Relaxed structures from a DFT study of Si substituting for Hf at the (101) twin boundary in monoclinic HfO2

They can include metastable forms and reference structures, such as a clean host or a free molecule. Learned potentials proposed many of the starting structures, and made any amorphous part.

A slab (79 Hf, 160 O and 1 Si atoms), relaxed in r2SCAN:
240
Lattice="5.1817 7.9432 0 -5.1817 7.9432 0 0 0 45.93" pbc="T T F"
O 1.063 3.145 6.508
O 1.063 11.087 6.508
O -1.452 6.02 6.737
O 3.73 6.02 6.737
O -1.144 9.257 6.886
O 4.038 9.257 6.886
Hf -2.928 4.554 7.133
Hf 2.254 4.554 7.133
O -3.973 6.275 7.219
O 1.209 6.275 7.22
Hf -2.396 7.764 7.202
Hf 2.786 7.765 7.203
Hf 0.056 2.315 8.068
Hf 0.056 10.258 8.068
O -1.365 3.962 8.324
O -3.669 8.887 8.341
O 1.512 8.887 8.341
O -1.365 11.906 8.324
Hf -0.241 5.825 8.663
Hf -0.241 13.768 8.663
O 1.275 4.212 8.888
O -1.633 7.325 8.945
O 3.548 7.325 8.945
O 1.275 12.155 8.888
O -1.222 1.942 9.989
O -4.264 6.861 10.023
O 0.918 6.861 10.023
O -1.222 9.885 9.989
Hf -2.861 8.328 10.341
Hf 2.321 8.328 10.341
Hf -2.375 3.697 10.369
Hf -2.375 11.64 10.369
O -0.958 5.184 10.539
O -0.958 13.127 10.539
O 1.357 2.147 10.688
O 1.357 10.09 10.688
O 1.662 4.794 11.713
O -1.359 7.85 11.742
O 3.823 7.85 11.742
O 1.662 12.738 11.713
Hf 0.209 6.185 11.926
Hf 0.209 14.128 11.926
Hf -0.208 1.721 12.017
Hf -0.208 9.664 12.017
O -1.639 3.138 12.26
O -3.882 7.999 12.254
O 1.3 7.999 12.254
O -1.639 11.081 12.26
O 0.924 2.75 13.408
O -1.262 5.782 13.424
O 0.924 10.693 13.408
O -1.262 13.725 13.423
Hf 2.365 4.159 13.627
Hf 2.365 12.102 13.627
Hf -2.367 7.596 13.734
Hf 2.815 7.596 13.734
O 1.264 5.962 13.927
O -0.922 9.01 13.937
O 4.259 9.01 13.937
O 1.264 13.905 13.927
O -1.337 3.723 15.117
O -3.518 8.625 15.095
O 1.663 8.625 15.095
O -1.337 11.666 15.117
Hf 0.214 2.094 15.307
Hf 0.214 10.037 15.307
Hf -0.218 5.539 15.42
Hf -0.218 13.482 15.421
O 1.316 3.915 15.619
O -1.638 6.982 15.636
O 3.544 6.982 15.636
O 1.316 11.858 15.619
O -4.208 6.515 16.771
O 0.974 6.514 16.771
O -1.262 9.608 16.788
O 3.92 9.608 16.788
Hf -2.805 7.986 17
Hf 2.376 7.986 17
Hf -2.373 11.419 17.087
Hf 2.809 11.419 17.088
O -1.009 4.969 17.316
O -3.914 9.814 17.293
O 1.268 9.814 17.293
O -1.009 12.912 17.316
O 1.555 4.407 18.544
O 1.555 12.35 18.544
O -1.378 7.648 18.624
O 3.803 7.648 18.624
Hf 0.191 5.944 18.707
Hf 0.191 13.887 18.708
Hf -0.196 1.449 18.818
Hf -0.196 9.392 18.817
O -1.601 2.892 18.949
O -3.942 7.768 18.884
O 1.239 7.768 18.884
O -1.601 10.835 18.949
O -1.049 5.143 20.144
O -1.049 13.086 20.145
Hf 2.462 3.964 20.323
O -3.842 9.939 20.262
O 1.34 9.94 20.262
Hf 2.462 11.907 20.323
O -3.842 5.968 20.642
O 1.34 5.968 20.642
Hf -2.719 7.936 20.581
Hf 2.463 7.936 20.581
O -1.048 9.114 20.758
O 4.133 9.114 20.758
O 1.24 3.794 22.02
O -1.602 6.859 21.953
O 3.58 6.859 21.953
O 1.241 11.738 22.02
Hf -0.196 5.416 22.084
Hf -0.196 13.359 22.085
Hf 0.191 1.971 22.196
Hf 0.191 9.914 22.196
O -1.378 3.671 22.278
O -1.378 11.614 22.277
O -3.621 8.382 22.363
O 1.561 8.382 22.362
O 1.268 5.84 23.61
O -1.002 8.926 23.585
O 4.181 8.926 23.586
O 1.269 13.783 23.61
Hf -2.372 7.439 23.815
Hf 2.811 7.439 23.814
Hf 2.378 4.009 23.905
Hf 2.379 11.952 23.906
O 0.962 2.552 24.136
O -1.257 5.627 24.112
O 0.961 10.494 24.136
O -1.257 13.57 24.111
O -1.653 2.985 25.262
O -3.864 7.881 25.288
O 1.318 7.88 25.286
O -1.652 10.93 25.261
Hf -0.221 1.557 25.481
Hf -0.222 9.5 25.48
Hf 0.216 6.058 25.592
Hf 0.217 14.001 25.593
O 1.686 4.668 25.813
O -1.337 7.676 25.782
O 3.845 7.675 25.781
O 1.686 12.61 25.814
O 1.263 1.992 26.977
O -0.897 4.991 26.953
O 1.263 9.933 26.974
O -0.895 12.938 26.954
Hf 2.812 11.548 27.175
Hf -2.367 11.553 27.173
Hf -2.813 8.116 27.276
Hf 2.369 8.113 27.273
O -4.29 6.736 27.507
O 0.89 6.736 27.505
O -1.261 9.73 27.467
O 3.923 9.727 27.469
O -1.703 7.03 28.627
O 3.482 7.031 28.628
O 1.333 4.043 28.657
O 1.333 11.984 28.657
Hf -0.219 5.654 28.86
Hf -0.209 13.6 28.868
Hf 0.221 2.222 28.956
Hf 0.218 10.165 28.954
O -1.331 3.828 29.166
O -3.484 8.782 29.191
O 1.703 8.787 29.186
O -1.326 11.781 29.162
O -3.917 6.077 30.345
O 1.26 6.095 30.332
O -0.902 9.088 30.304
O 4.298 9.084 30.316
Hf -2.381 7.69 30.537
Hf 2.814 7.708 30.53
Hf 2.376 4.281 30.642
Hf 2.372 12.209 30.657
O -1.256 5.877 30.848
O 0.904 2.888 30.87
O 0.897 10.826 30.867
O -1.257 13.839 30.861
O -1.709 3.189 32.025
O -3.862 8.092 32.03
O 1.335 8.13 32.013
O -1.665 11.178 32.011
Hf -0.21 1.833 32.227
Hf -0.225 9.76 32.211
Hf 0.217 6.31 32.337
Hf 0.198 14.249 32.389
O 1.689 4.937 32.532
O -1.329 7.942 32.51
O 3.852 7.96 32.545
O 1.668 12.87 32.57
O 1.3 2.192 33.661
O -0.924 5.252 33.679
O 1.278 10.143 33.684
O -1.024 13.324 33.785
Hf 2.374 8.367 33.948
Hf -2.383 11.823 33.926
Hf -2.381 3.888 33.962
Hf -2.814 8.327 33.979
O -1.22 2.078 34.249
O 0.945 6.989 34.248
O -1.221 10.006 34.219
O -4.314 6.995 34.292
O 1.194 4.246 35.146
O 1.178 12.25 35.216
O -1.614 7.3 35.326
Hf -0.166 5.841 35.62
O 3.482 7.426 35.622
Hf 0.231 10.52 35.646
Hf 0.293 2.547 35.662
Hf -0.19 13.793 35.725
O -3.455 9.054 35.865
O 1.842 9.204 35.86
O -1.361 4.14 36.042
O -1.356 11.984 35.988
Si 2.909 8.423 36.821
O 1.332 6.032 36.975
O -3.747 6.36 37.052
Hf -2.334 7.974 37.149
O 4.258 9.337 37.139
O -0.732 9.324 37.168
O 1.092 3.091 37.599
O 1.201 11.154 37.634
O -1.006 13.899 37.734
O -1.123 6.322 37.802
Hf 2.58 4.504 37.907
Hf -2.497 4.57 38.027
O 2.143 8.2 38.206
O -3.582 8.47 38.635
Hf 0.72 6.859 38.757
Hf -0.083 1.942 38.907
Hf -0.026 10.112 38.861
Hf 0.417 14.71 38.915
O -1.36 3.432 39.133
O -1.507 11.278 39.121
O 1.707 5.379 39.483
O 1.617 13.3 39.531
O -0.08 8.398 39.788
O 4.598 8.241 39.854

A slab (80 Hf and 160 O atoms), relaxed in r2SCAN:
240
Lattice="5.1817 7.9432 0 -5.1817 7.9432 0 0 0 45.93" pbc="T T F"
O 1.08 3.138 6.513
O 1.08 11.081 6.513
O -1.434 6.013 6.743
O 3.747 6.013 6.743
O -1.126 9.25 6.891
O 4.056 9.25 6.891
Hf -2.911 4.548 7.138
Hf 2.271 4.548 7.138
O -3.956 6.268 7.225
O 1.226 6.268 7.225
Hf -2.378 7.758 7.208
Hf 2.803 7.758 7.208
Hf 0.073 2.308 8.073
Hf 0.073 10.251 8.073
O -1.348 3.956 8.33
O -3.652 8.881 8.347
O 1.53 8.881 8.347
O -1.348 11.899 8.33
Hf -0.223 5.819 8.669
Hf -0.223 13.762 8.669
O 1.292 4.206 8.893
O 1.292 12.149 8.893
O -1.617 7.318 8.951
O 3.565 7.318 8.951
O -1.204 1.936 9.995
O -4.247 6.856 10.028
O 0.935 6.856 10.028
O -1.204 9.879 9.995
Hf -2.843 8.322 10.346
Hf 2.339 8.322 10.346
Hf -2.358 3.691 10.375
Hf -2.358 11.634 10.375
O -0.94 5.177 10.545
O -0.94 13.12 10.545
O 1.374 2.141 10.694
O 1.374 10.085 10.694
O 1.681 4.79 11.719
O -1.342 7.845 11.748
O 3.84 7.845 11.748
O 1.681 12.733 11.719
Hf 0.227 6.18 11.931
Hf 0.227 14.123 11.931
Hf -0.19 1.716 12.022
Hf -0.19 9.659 12.022
O -1.622 3.132 12.266
O -3.864 7.994 12.26
O 1.317 7.994 12.26
O -1.622 11.075 12.266
O 0.941 2.747 13.414
O -1.244 5.778 13.429
O 0.941 10.69 13.414
O -1.244 13.721 13.429
Hf 2.383 4.155 13.633
Hf 2.383 12.098 13.633
Hf -2.349 7.592 13.74
Hf 2.833 7.592 13.74
O 1.282 5.958 13.933
O -0.904 9.005 13.943
O 4.278 9.005 13.943
O 1.282 13.901 13.933
O -1.319 3.719 15.123
O -3.5 8.623 15.101
O 1.682 8.623 15.101
O -1.319 11.663 15.123
Hf 0.232 2.091 15.312
Hf 0.232 10.034 15.312
Hf -0.2 5.536 15.426
Hf -0.2 13.479 15.426
O 1.334 3.912 15.625
O -1.62 6.978 15.642
O 3.561 6.978 15.642
O 1.334 11.855 15.625
O -4.19 6.513 16.776
O 0.991 6.513 16.776
O -1.244 9.606 16.794
O 3.938 9.606 16.794
Hf -2.787 7.984 17.006
Hf 2.395 7.984 17.006
Hf -2.354 11.417 17.093
Hf 2.827 11.417 17.093
O -0.99 4.966 17.322
O -3.896 9.812 17.299
O 1.286 9.812 17.299
O -0.99 12.91 17.322
O 1.575 4.407 18.55
O 1.574 12.35 18.55
O -1.36 7.647 18.631
O 3.821 7.647 18.631
Hf 0.211 5.943 18.713
Hf 0.211 13.887 18.713
Hf -0.177 1.448 18.824
Hf -0.177 9.391 18.824
O -3.924 7.768 18.889
O 1.258 7.768 18.889
O -1.582 2.892 18.955
O -1.582 10.835 18.955
O -1.029 5.143 20.151
O -1.029 13.086 20.151
Hf 2.482 3.964 20.329
O -3.822 9.94 20.268
O 1.36 9.94 20.268
Hf 2.482 11.907 20.329
O -3.822 5.97 20.647
O 1.36 5.97 20.647
Hf -2.7 7.936 20.586
Hf 2.482 7.936 20.586
O -1.029 9.116 20.765
O 4.153 9.116 20.765
O 1.26 3.797 22.026
O -1.582 6.862 21.959
O 3.6 6.862 21.959
O 1.259 11.74 22.026
Hf -0.176 5.419 22.091
Hf -0.176 13.362 22.091
Hf 0.211 1.973 22.202
Hf 0.211 9.916 22.202
O -1.36 3.674 22.285
O -1.36 11.617 22.285
O -3.602 8.384 22.368
O 1.58 8.384 22.368
O 1.289 5.844 23.616
O -0.982 8.931 23.592
O 4.199 8.931 23.592
O 1.289 13.787 23.616
Hf -2.352 7.443 23.821
Hf 2.83 7.443 23.821
Hf 2.398 4.013 23.912
Hf 2.398 11.956 23.912
O 0.983 2.554 24.142
O -1.236 5.632 24.118
O 0.983 10.498 24.142
O -1.236 13.575 24.118
O -1.631 2.993 25.268
O -3.844 7.887 25.293
O 1.338 7.887 25.293
O -1.631 10.936 25.268
Hf -0.201 1.562 25.488
Hf -0.201 9.505 25.488
Hf 0.237 6.065 25.598
Hf 0.237 14.008 25.598
O 1.705 4.673 25.82
O -1.318 7.682 25.788
O 3.864 7.682 25.788
O 1.705 12.617 25.82
O 1.284 2 26.982
O -0.878 5.003 26.959
O 1.284 9.943 26.982
O -0.878 12.946 26.959
Hf -2.348 3.614 27.18
Hf -2.348 11.557 27.18
Hf -2.791 8.122 27.283
Hf 2.391 8.122 27.283
O -4.271 6.746 27.513
O 0.911 6.746 27.513
O -1.237 9.736 27.474
O 3.944 9.736 27.474
O -1.682 7.042 28.634
O 3.5 7.042 28.634
O 1.354 4.054 28.664
O 1.354 11.997 28.664
Hf -0.197 5.666 28.867
Hf -0.197 13.609 28.867
Hf 0.242 2.232 28.962
Hf 0.242 10.175 28.962
O -1.308 3.84 29.166
O -3.454 8.801 29.198
O 1.727 8.801 29.198
O -1.308 11.783 29.166
O -3.9 6.104 30.347
O 1.282 6.104 30.347
O -0.863 9.088 30.318
O 4.318 9.088 30.318
Hf -2.352 7.715 30.549
Hf 2.829 7.715 30.549
Hf -2.785 4.279 30.654
Hf 2.396 4.279 30.654
O 0.913 2.902 30.877
O -1.236 5.896 30.852
O 0.913 10.845 30.877
O -1.236 13.839 30.852
O -1.675 3.207 32.008
O -3.826 8.144 32.034
O 1.356 8.143 32.034
O -1.675 11.15 32.008
Hf -0.198 1.825 32.224
Hf -0.198 9.768 32.224
Hf 0.246 6.335 32.333
Hf 0.246 14.278 32.333
O -1.307 7.95 32.543
O 3.875 7.95 32.542
O 1.709 4.943 32.555
O 1.709 12.887 32.555
O 1.311 2.23 33.707
O -0.912 5.288 33.695
O 1.311 10.174 33.707
O -0.912 13.23 33.694
Hf -2.361 3.89 33.94
Hf -2.361 11.833 33.94
Hf -2.776 8.358 34.036
Hf 2.405 8.358 34.036
O -1.208 2.077 34.216
O -4.239 6.976 34.247
O 0.943 6.976 34.247
O -1.208 10.021 34.216
O 1.265 4.318 35.275
O 1.265 12.262 35.275
O -1.617 7.343 35.418
O 3.565 7.343 35.417
Hf 0.293 2.557 35.619
Hf -0.191 5.866 35.589
Hf 0.293 10.5 35.619
Hf -0.191 13.809 35.589
O -3.481 9.036 35.938
O 1.701 9.036 35.938
O -1.341 4.109 35.971
O -1.342 12.052 35.97
O -0.93 1.543 37.011
O -0.93 9.487 37.012
O -3.845 6.382 37.07
O 1.337 6.382 37.07
Hf -2.328 7.992 37.296
Hf 2.854 7.992 37.296
O 1.099 3.112 37.619
O -1.203 6.13 37.634
O 3.979 6.13 37.634
O 1.1 11.056 37.619
Hf -2.624 4.482 37.888
Hf 2.557 4.483 37.888
O -3.777 8.442 38.74
O 1.405 8.442 38.74
Hf -0.173 1.987 38.756
Hf 0.359 6.722 38.827
Hf -0.173 9.931 38.756
Hf 0.359 14.665 38.827
O -1.427 3.478 39.07
O -1.427 11.422 39.069
O -1.118 8.187 39.222
O 4.063 8.187 39.222
O 1.552 5.313 39.45
O 1.552 13.256 39.45
